DFT results

| crystal | case | functional | remark | result |
|---|---|---|---|---|
| amorphous indium gallium zinc oxide with an atomic ratio of In:Ga:Zn = 3:1:2 | O atom (bonded to 3 In; to 4 In without the defect; 1.53 Å from the defect) at interstitial H (charge +1; as a hydroxyl; nearest metals Zn at 2.3 Å, Zn at 2.3 Å, Zn at 2.5 Å, In at 2.6 Å and In at 2.7 Å) | LAK on r2SCAN geometries | such values missed their lab check; a learned potential made the glass; the sign means little, as η is near 1 | quadrupole coupling C_Q of ¹⁷O 2.56 MHz |
| InGaZnO₄ (amorphous, quench rate = 270 K/ps) | O atom (bonded to 1 In, 1 Ga and 1 Zn; 3.52 Å from the defect) at interstitial H (charge -1; as H on metal; nearest metals Zn at 1.7 Å, In at 1.8 Å, Ga at 2.5 Å, Zn at 3.3 Å and Zn at 3.3 Å) | HSE06 on r2SCAN geometries | such values missed their lab check; a learned potential made the glass; usually not the lowest form at this charge | quadrupole coupling C_Q of ¹⁷O 4.09 MHz |
| amorphous indium gallium zinc oxide with an atomic ratio of In:Ga:Zn = 10:1:1 | O atom (neighbours Ga at 1.87 Å (which has 4 O), In at 2.09 Å (5 O), In at 2.10 Å (4 O); 2.35 Å from the defect) at an O vacancy (charge 0; the missing O was bonded to 3 In; nearest metals In at 1.7 Å, In at 2.1 Å, In at 2.1 Å, In at 3.1 Å and In at 3.6 Å) | LAK on r2SCAN geometries | such values missed their lab check; a learned potential made the glass | quadrupole coupling C_Q of ¹⁷O 3.81 MHz; field-gradient asymmetry η 0.09 |
| amorphous indium gallium zinc oxide with an atomic ratio of In:Ga:Zn = 1:3:2 | O atom (bonded to 1 In, 1 Ga and 1 Zn at 1.82 to 2.05 Å), defect-free, melt-quenched sample 3 | DFT-r2SCAN | such values missed their lab check; a learned potential made the glass | quadrupole coupling C_Q of ¹⁷O 4.57 MHz; field-gradient asymmetry η 0.73 |
| amorphous indium gallium zinc oxide with an atomic ratio of In:Ga:Zn = 1:1:2 | O atom (bonded to 1 In and 2 Ga; 2.79 Å from the defect) at an O vacancy (charge 0; the missing O was bonded to 1 In, 1 Ga and 2 Zn; nearest metals Ga at 1.7 Å, Zn at 1.7 Å, In at 1.8 Å, Zn at 2.3 Å and In at 3.4 Å) | HSE06 on r2SCAN geometries | such values missed their lab check; a learned potential made the glass; the sign means little, as η is near 1 | quadrupole coupling C_Q of ¹⁷O -4.96 MHz |
| amorphous In-Ga-Zn oxide (In:Ga:Zn = 1:2:1) | O atom (bonded to 2 In and 1 Ga; 3.99 Å from the defect) at an O vacancy (charge +2; the missing O was bonded to 1 In and 2 Ga; nearest metals Ga at 2.0 Å, In at 2.4 Å, Ga at 2.6 Å, Zn at 2.6 Å and In at 3.2 Å) | HSE06 on r2SCAN geometries | such values missed their lab check; a learned potential made the glass; includes a lasting rearrangement of the glass | quadrupole coupling C_Q of ¹⁷O 5.90 MHz |
| amorphous indium gallium zinc oxide with an atomic ratio of In:Ga:Zn = 2:1:2 | O atom (bonded to 2 In and 2 Zn; 3.26 Å from the defect) at an O vacancy holding one H (charge -1; as H on metal; the missing O was bonded to 3 In; nearest metals In at 2.1 Å, In at 2.1 Å, In at 2.2 Å, Ga at 3.3 Å and In at 3.3 Å) | HSE06 on r2SCAN geometries | such values missed their lab check; a learned potential made the glass; metals trap two of the electrons, and in HSE06 such forms are almost never as stable as charge +1 | quadrupole coupling C_Q of ¹⁷O 3.54 MHz |
| amorphous indium gallium zinc oxide with an atomic ratio of In:Ga:Zn = 3:1:1 | O atom (bonded to 1 In and 3 Zn; 2.67 Å from the defect) at an O vacancy holding two H (charge 0; as two H on metals; the missing O was bonded to 1 In and 3 Zn; nearest metals Zn at 1.9 Å, Zn at 2.1 Å, In at 2.1 Å, Zn at 2.8 Å and Zn at 3.3 Å) | HSE06 on r2SCAN geometries | such values missed their lab check; a learned potential made the glass | quadrupole coupling C_Q of ¹⁷O 2.03 MHz |
| amorphous indium gallium zinc oxide with an atomic ratio of In:Ga:Zn = 1:4:1 | O atom (bonded to 2 In, 1 Ga and 1 Zn; 3.58 Å from the defect) at an O vacancy holding one H (charge +1; as H on metal; the missing O was bonded to 1 In and 2 Ga; nearest metals Ga at 1.7 Å, Ga at 1.9 Å, In at 2.2 Å, Ga at 3.4 Å and In at 3.4 Å) | LAK on r2SCAN geometries | such values missed their lab check; a learned potential made the glass | quadrupole coupling C_Q of ¹⁷O -3.46 MHz |
| amorphous indium gallium zinc oxide with an atomic ratio of In:Ga:Zn = 2:1:1 | O atom (bonded to 2 In and 1 Ga at 1.80 to 2.19 Å), defect-free, melt-quenched sample 7 | r2SCAN with semicore states | such values missed their lab check; a learned potential made the glass | quadrupole coupling C_Q of ¹⁷O 5.61 MHz |
| amorphous indium gallium zinc oxide with an atomic ratio of In:Ga:Zn = 5:1:6 | O atom (bonded to 1 In and 3 Zn at 1.97 to 2.11 Å), defect-free, melt-quenched sample 1 | r2SCAN with semicore states | such values missed their lab check; a learned potential made the glass | quadrupole coupling C_Q of ¹⁷O 2.15 MHz |
| a-In-Zn-O (cation ratio In:Zn = 1:3) | O atom (bonded to 3 Zn at 1.89 to 1.93 Å), defect-free, melt-quenched sample 3 | r2SCAN with semicore states | such values missed their lab check; a learned potential made the glass | quadrupole coupling C_Q of ¹⁷O 3.76 MHz |
| amorphous In-Ga-Zn oxide (In:Ga:Zn = 5:1:3) | O atom (bonded to 2 In and 2 Zn; 3.21 Å from the defect) (the higher in coupling of 2 such) at an O vacancy holding one H (charge +1; as H on metal; the missing O was bonded to 3 In and 1 Zn; nearest metals Zn at 1.8 Å, In at 2.2 Å, In at 2.3 Å, In at 2.5 Å and In at 3.6 Å) | LAK on r2SCAN geometries | such values missed their lab check; a learned potential made the glass | quadrupole coupling C_Q of ¹⁷O 3.33 MHz |
| a-In-Ga-O (cation ratio In:Ga = 1:2) | O atom (bonded to 1 In and 2 Ga; 1.59 Å from the defect) at interstitial H (charge +1; as a hydroxyl; nearest metals Ga at 2.5 Å, Ga at 2.6 Å, In at 2.7 Å, Ga at 2.7 Å and In at 2.9 Å) | HSE06 on r2SCAN geometries | such values missed their lab check; a learned potential made the glass; includes a lasting rearrangement of the glass | quadrupole coupling C_Q of ¹⁷O 4.39 MHz |
| amorphous indium gallium zinc oxide with an atomic ratio of In:Ga:Zn = 4:2:3 | O atom (bonded to 2 In and 1 Ga; 3.45 Å from the defect) at interstitial H (charge -1; as a hydroxyl; nearest metals Zn at 2.5 Å, In at 2.7 Å, In at 2.7 Å, In at 2.9 Å and Ga at 3.1 Å) | HSE06 on r2SCAN geometries | such values missed their lab check; a learned potential made the glass; it may ionize in a larger cell; metals trap two of the electrons, and in HSE06 such forms are almost never as stable as charge +1 | quadrupole coupling C_Q of ¹⁷O 5.18 MHz |
| a-In-Zn-O (cation ratio In:Zn = 1:5) | O atom (bonded to 4 Zn; 3.08 Å from the defect) at an O vacancy (charge +2; the missing O was bonded to 4 Zn; nearest metals Zn at 1.7 Å, Zn at 2.1 Å, Zn at 2.9 Å, Zn at 2.9 Å and Zn at 3.0 Å) | HSE06 on r2SCAN geometries | such values missed their lab check; a learned potential made the glass | quadrupole coupling C_Q of ¹⁷O 3.07 MHz |
| a-In-Zn-O (cation ratio In:Zn = 1:1) | O atom (bonded to 1 In and 3 Zn; 3.94 Å from the defect) at an O vacancy holding two H (charge 0; as two H on metals; the missing O was bonded to 4 In; nearest metals In at 2.1 Å, In at 2.2 Å, In at 2.2 Å, In at 2.3 Å and Zn at 3.5 Å) | LAK on r2SCAN geometries | such values missed their lab check; a learned potential made the glass | quadrupole coupling C_Q of ¹⁷O 1.00 MHz |
| a-In-Ga-O (cation ratio In:Ga = 3:1) | O atom (bonded to 2 In and 1 Ga at 1.84 to 2.18 Å), defect-free, melt-quenched sample 3 | DFT-r2SCAN | such values missed their lab check; a learned potential made the glass | quadrupole coupling C_Q of ¹⁷O 4.59 MHz; field-gradient asymmetry η 0.11 |
| amorphous Ga-Zn oxide (Ga:Zn = 5:1) | O atom (bonded to 3 Ga; 3.00 Å from the defect) at interstitial H (charge -1; as a hydroxyl; nearest metals Ga at 2.5 Å, Ga at 2.6 Å, Ga at 2.6 Å, Ga at 2.7 Å and Ga at 2.8 Å) | HSE06 on r2SCAN geometries | such values missed their lab check; a learned potential made the glass; metals trap two of the electrons, and in HSE06 such forms are almost never as stable as charge +1 | quadrupole coupling C_Q of ¹⁷O 4.57 MHz |